Calculated properties

When the band of the N-H stretch of NH bonded to Hf and N (one mode per cell) at the reacting site after the step O-HfCl3* + N2H4 → O-HfCl2(NHNH2)* + HCl (earlier: HfCl4 binds at O-H and loses Cl as HCl) on α-cristobalite SiO2(101) with 4.9 single silanols per nm² (1.6 nm² cell) is calculated with PBEsol (remark: not checked against measurements; the product may have lower forms; rough, from few k-points), the infrared band strength per cell, summed over the two in-plane axes is 41 km/mol.
When the band of the skeletal bend at C bonded to four Si (mixed with the C-Si stretch of SiH3 bonded to C; one mode per cell) at the reacting site after the step SiH4(g) → SiH3* + H* (at the two atoms of one dimer (bare Si and bare C)) on clean, 2×1-reconstructed (001) face of silicon (lateral cell size 2.4 nm²) is calculated with r²SCAN+rVV10 (remark: not checked against measurements; this method's intensities are noisy on Si and Ge, and weak ones by twofold or more; the structure has an imaginary mode, so may not be a minimum; the product may have lower forms), the IR band intensity per simulation cell (electric field along the surface normal) is 2.9 km/mol.